DFT results

When PbAl2GeO6 (R-3) is calculated with r2SCAN+rVV10, the calculated density is 6.02 g cm⁻³ and the E_coh is 5.65 eV/atom. We ran HSE06 on YGaTe2 (P-3m1) and found that its calculated energy band gap is 0.00 eV. We ran PBE on AlPO4 (Cm) and found that its net spin moment is 0.00 μ_B/atom. We ran r2SCAN on WCoSi (Cmcm) and found that its modulus of rigidity (G) is 183 GPa and its Young's modulus (Y) is 459 GPa. We ran HSE06 on CoFe2Se4 (I-4) and found that its calculated energy band gap is 1.42 eV. Experiment gives K2PtBr6 (Fm-3m) a bulk modulus of 15.2 GPa. When vacancy-ordered double perovskite K2PtBr6 is calculated with r2SCAN, the B0 is 16 GPa. When LiTaMoO6 (P4_2nm) is calculated with r2SCAN+rVV10, the calculated density is 6.36 g cm⁻³, the signed distance to the hull of all other phases (positive above) is 56 meV/atom and the E_coh is 6.21 eV/atom. We ran HSE06 on CaCd(SeO3)2 (P2_1/c) and found that its calculated smallest direct band-gap energy Eg,dir is 5.39 eV. We ran HSE06 on SrCa2F6 (Immm) and found that its calculated energy band gap is 9.32 eV. When PbLa2S4 (I-42d) is calculated with r2SCAN+rVV10, the volume per atom is 24.1 Å3/atom. When RbVWBr6 (P3m1) is calculated with r2SCAN+U+rVV10, the calculated density is 4.43 g cm⁻³ and the signed distance to the hull of all other phases (positive above) is 24 meV/atom. We ran r2SCAN+rVV10 on LiCaVO4 (Cc) and found that its calculated energy band gap is 4.16 eV.